Sc(cyclo[C(CH2)CHCHCHCH])(MeCp)2 adsorbed on Sc/Si-terminated ScSi(010) (axes c < a < b) by rev-vdW-DF2 (remark: an adsorbate's ring lies on the surface, and has nearly left its metal) -> net Bader charge on the adsorbate -1.21 e, work function change on adsorption (one adsorbate per 1.6 nm²) -0.07 eV, highest harmonic wavenumber of the adsorbate 3155 cm-1
CH₃CC on Al-terminated NiAl(100) by rev-vdW-DF2 -> net Bader charge on the adsorbate -2.60 e, work function change on adsorption (one adsorbate per 1.0 nm²) 0.02 eV, highest harmonic wavenumber of the adsorbate 2987 cm-1
CH₃N(CH)CH(ads) on Pt(111) by rev-vdW-DF2 -> net Bader charge on the adsorbate 0.17 e, work function change on adsorption (one adsorbate per 1.29 nm²) -1.31 eV, highest harmonic wavenumber of the adsorbate 3061 cm-1
CHF₃ adsorbed on the hydroxylated monoclinic HfO₂ (001) surface (7.6 bridging OH/nm²), not dissociated, surface concentration 0.95E14 cm-2 by r2SCAN+rVV10 -> net Bader charge on the adsorbate -0.01 e, vacuum level shift on adsorption -0.09 eV
Mo(PF3)6 adsorbed on Mo(110) precovered with 1.7 PF3 per nm², 1.75 nm² cell by rev-vdW-DF2 -> net Bader charge on the adsorbate -0.13 e, work function change on adsorption -0.27 eV, highest harmonic wavenumber of the adsorbate 910 cm-1
WF₆/α-Al₂O₃(11̄02) adsorption system, bare surface, not dissociated, surface concentration 0.82E14 cm-2 by r2SCAN+rVV10 (remark: partly dissociated, with a bond stretched by over 18%; a bond of the surface opens) -> net Bader charge on the adsorbate -0.67 e, vacuum level shift on adsorption 1.07 eV
CHCHC(C)CHCH adsorbed on Si-terminated HfSi(210) (axes b < c < a) by rev-vdW-DF2 -> net Bader charge on the adsorbate -3.58 e, work function change on adsorption (one adsorbate per 1.07 nm²) -0.12 eV, highest harmonic wavenumber of the adsorbate 3031 cm-1
RuCp2 adsorbed on Ge(110), with one H on each top Ge atom, not dissociated, surface concentration 0.74E14 cm-2 by r2SCAN+rVV10 -> net Bader charge on the adsorbate -0.01 e, vacuum level shift on adsorption -0.12 eV
CHF₃ adsorbed on the clean AlN(101̄0) surface, not dissociated, surface concentration 1.08E14 cm-2 by r2SCAN+rVV10 -> net Bader charge on the adsorbate -0.10 e, vacuum level shift on adsorption -0.42 eV
CH₂OH(ads) on Rh(211) (1.7 CH3C5H4/nm² preadsorbed), A = 1.78 nm² by rev-vdW-DF2 (remark: the layer has a lower arrangement that the search missed) -> net Bader charge on the adsorbate -0.12 e, work function change on adsorption -0.03 eV, highest harmonic wavenumber of the adsorbate 3201 cm-1
SiH2(NEt2)2 adsorbed on chlorinated rutile TiO2(110), with 2.6 terminal Cl and 2.6 bridging Cl per nm², not dissociated, surface concentration 0.44E14 cm-2 by r2SCAN+rVV10 (remark: the gap nearly closes, so it's sensitive to the cell and method; at best metastable, as a reacted form is lower in r2SCAN+rVV10) -> net Bader charge on the adsorbate 0.22 e, vacuum level shift on adsorption -0.62 eV
AsH3 adsorbed on hydroxylated wurtzite ZnO(0001), with 5.6 bridging OH per nm², coverage 0.92 per nm², intact by r2SCAN+rVV10 (remark: the slab has an unscreened polarization field) -> net Bader charge on the adsorbate 0.01 e, vacuum level shift on adsorption 0.02 eV
Ru(CO)4 adsorbed on Ru/Si-terminated CsCl-type RuSi(110) precovered with 6.2 CH3 per nm², A = 0.97 nm² by rev-vdW-DF2 (remark: the surface itself rearranges; an adsorbed state may be short-lived) -> net Bader charge on the adsorbate -0.61 e, work function change on adsorption 0.29 eV, highest harmonic wavenumber of the adsorbate 1993 cm-1
EtOH adsorbed on graphite(0001), not dissociated, surface concentration 0.77E14 cm-2 by r2SCAN+rVV10 -> net Bader charge on the adsorbate -0.01 e, work function change on adsorption 0.25 eV
TaCl5 adsorbed on bare hexagonal La2O3(0001), coverage 0.83 per nm², intact by r2SCAN+rVV10 -> net Bader charge on the adsorbate -0.38 e, vacuum level shift on adsorption 1.16 eV
Ni(dmap) adsorbed on Ni/Si-terminated NiSi(111) precovered with 13.0 Si per nm², 1.54 nm² cell, dmap: 1-dimethylamino-2-propoxide by rev-vdW-DF2 (remark: the surface itself rearranges; the search may have missed a lower arrangement of the layer) -> net Bader charge on the adsorbate -1.05 e, work function change on adsorption -0.77 eV, highest harmonic wavenumber of the adsorbate 3043 cm-1
acetic acid adsorbed on Si(111), with one OH on each top Si atom, not dissociated, surface concentration 0.87E14 cm-2 by r2SCAN+rVV10 (remark: an idealized termination) -> net Bader charge on the adsorbate 0.01 e, vacuum level shift on adsorption -0.23 eV
H₂O adsorbed on Cl-precovered Ir(111) with 7.8 Cl atoms per nm², A = 1.03 nm² by rev-vdW-DF2 (remark: the layer rearranges into a higher form than its reference, and a lower one may exist; the search may have missed a lower arrangement of the layer) -> net Bader charge on the adsorbate 0.11 e, work function change on adsorption -0.28 eV, highest harmonic wavenumber of the adsorbate 3098 cm-1
Me-amd adsorbed on Si-terminated NiSi2(111) precovered with 15.6 Ni per nm², 1.15 nm² cell, Me-amd: N,N'-dimethylacetamidinate by rev-vdW-DF2 -> net Bader charge on the adsorbate -0.64 e, work function change on adsorption -1.14 eV, highest harmonic wavenumber of the adsorbate 3085 cm-1
RhF6 adsorbed on Si-terminated MnP-type RhSi(011) (axes b < a < c) precovered with 3.8 N(CH3)2 per nm², A = 1.58 nm² by rev-vdW-DF2 (remark: the layer rearranges into a higher form than its reference, and a lower one may exist) -> net Bader charge on the adsorbate -2.38 e, work function change on adsorption 1.36 eV, highest harmonic wavenumber of the adsorbate 585 cm-1
CH₃C(CH)NH₂ adsorbed on θ-CuAl₂(101) (Al/Cu-terminated) by rev-vdW-DF2 -> net Bader charge on the adsorbate -0.79 e, work function change on adsorption (one adsorbate per 1.41 nm²) -0.72 eV, highest harmonic wavenumber of the adsorbate 3383 cm-1
W(CH3)6 adsorbed on Si-terminated tetragonal WSi2(112) precovered with 7.2 H per nm², 1.24 nm² cell by rev-vdW-DF2 -> net Bader charge on the adsorbate -0.15 e, work function change on adsorption 0.24 eV, highest harmonic wavenumber of the adsorbate 3041 cm-1
SiH₃SiH₂ on tetragonal MoSi₂(112), Si-terminated, precovered with C₆H₆ (1.8 nm⁻²), A = 1.65 nm² by rev-vdW-DF2 -> net Bader charge on the adsorbate -0.08 e, work function change on adsorption 0.14 eV, highest harmonic wavenumber of the adsorbate 2132 cm-1
CoCl adsorbed on Si-terminated CoSi2(111) precovered with 3.6 N(CH3)2 per nm², 1.12 nm² cell by rev-vdW-DF2 -> net Bader charge on the adsorbate -0.59 e, work function change on adsorption 0.71 eV, highest harmonic wavenumber of the adsorbate 322 cm-1
Ru(EtCp) adsorbed on Al/Ru-terminated RuAl(110) by rev-vdW-DF2 -> net Bader charge on the adsorbate -0.37 e, work function change on adsorption (one adsorbate per 1.01 nm²) -0.90 eV, highest harmonic wavenumber of the adsorbate 3154 cm-1
Ti(N(CH₃)₂)Cl₂ on Si/Ti-terminated Ti₅Si₃(0001) by rev-vdW-DF2 (remark: the program warned about an electronic state) -> net Bader charge on the adsorbate -0.47 e, work function change on adsorption (one adsorbate per 1.44 nm²) -0.21 eV, highest harmonic wavenumber of the adsorbate 3017 cm-1
Hf(cyclo[CCHCHCHCH])(NH)Cl adsorbed on Hf/N-terminated HfN(100) by rev-vdW-DF2 -> net Bader charge on the adsorbate -1.03 e, work function change on adsorption (one adsorbate per 1.03 nm²) 0.37 eV, highest harmonic wavenumber of the adsorbate 3431 cm-1
adsorbed SiH₄ on Si-terminated TaSi₂(101̄2) carrying 9.2 pre-adsorbed Cl per nm², A = 1.53 nm² by rev-vdW-DF2 (remark: the surface itself rearranges; an adsorbed state may be short-lived; the layer has a lower arrangement that the search missed; may include a further rebuilding of the surface; the layer is metastable) -> net Bader charge on the adsorbate 0.01 e, work function change on adsorption -0.01 eV, highest harmonic wavenumber of the adsorbate 2182 cm-1
GaMe3 adsorbed on β-Si3N4(10-10) with 4.5 NH2 and 4.5 NH per nm², not dissociated, surface concentration 0.76E14 cm-2 by r2SCAN+rVV10 -> net Bader charge on the adsorbate -0.13 e, vacuum level shift on adsorption 0.53 eV
acetic acid adsorbed on GaN(10-10), with one OH on each top Ga and one H on each top N, not dissociated, surface concentration 1.01E14 cm-2 by r2SCAN+rVV10 -> net Bader charge on the adsorbate -0.05 e, vacuum level shift on adsorption -0.19 eV
AsH₃ adsorbed on the bare (111) facet of Pd, not dissociated, surface concentration 0.95E14 cm-2 by r2SCAN+rVV10 (remark: at best metastable, as a reacted form is lower in r2SCAN+rVV10) -> net Bader charge on the adsorbate 0.28 e, work function change on adsorption -0.54 eV
adsorbed Ti(C₆H₆)₂ on the silicon-terminated (111) surface of C54-phase TiSi₂ already bearing 17.6 titanium adatoms per square nanometer, A = 1.82 nm² by rev-vdW-DF2 (remark: it may split as it lands) -> net Bader charge on the adsorbate -2.51 e, work function change on adsorption -0.26 eV, highest harmonic wavenumber of the adsorbate 3098 cm-1